Computed values

H2 adsorbed on Mo(321) precovered with 5.4 SiCl per nm², 1.11 nm² cell by optB88-vdW//rev-vdW-DF2 (remark: the same calculation in rev-vdW-DF2 missed its lab check on clean surfaces; an adsorbed state may be short-lived; it may split as it lands; the layer is metastable) => adsorption energy ΔE_ads (exothermic negative) -0.35 eV, ΔΔE_ads vs. clean surface (positive = weaker binding) 0.06 eV
CdMe2 adsorbed on hydroxylated α-Al2O3(0001), with 15.3 bridging OH per nm², undissociated, 0.73 molecules/nm² by ωB97M-V//r²SCAN+rVV10 (remark: not checked against measurements) => adsorbate binding energy E_b (more negative = stronger binding) -0.79 eV
MgCp2 adsorbed on Si(111), with one CH3 on each top Si atom, undissociated, 0.87 molecules/nm² by r²SCAN+rVV10 (remark: not checked against measurements) => adsorbate binding energy E_b (more negative = stronger binding) -0.37 eV
SiMe3Cl adsorbed on α-cristobalite SiO2(101) with 4.9 single silanols per nm², undissociated, 0.61 molecules/nm² by CCSD(T)-corrected RPA+rSE//r²SCAN+rVV10 (remark: not checked against measurements; the cluster correction is less sure than usual) => adsorbate binding energy E_b (more negative = stronger binding) -0.47 eV
SiCl4 on fluorinated wurtzite ZnO(0001) (5.6 bridging F/nm²), undissociated, 0.92 molecules/nm² by ωB97M-V//r²SCAN+rVV10 (remark: not checked against measurements; the slab has an unscreened polarization field; at best metastable, as a reacted form is lower in r2SCAN+rVV10; a bond of the surface opens) => adsorbate binding energy E_b (more negative = stronger binding) -1.38 eV
benzaldehyde adsorbed on Ru(0001), with a full layer of H in fcc hollows, coverage 0.99 per nm², intact by rev-vdW-DF2 (remark: not checked against measurements) => adsorbate binding energy E_b (more negative = stronger binding) -0.58 eV
C2H6(ads) on clean Rh(111), undissociated, 1.01 molecules/nm² by vdW-DF2 (remark: the same calculation in r2SCAN+rVV10 missed its lab check) => adsorbate binding energy E_b (more negative = stronger binding) -0.24 eV
clean amorphous InGaZnO4 with adsorbed NH3, undissociated, 0.86 molecules/nm² by rev-vdW-DF2//r²SCAN+rVV10 (remark: not checked against measurements; one small patch, and a learned potential made the glass) => adsorbate binding energy E_b (more negative = stronger binding) -1.49 eV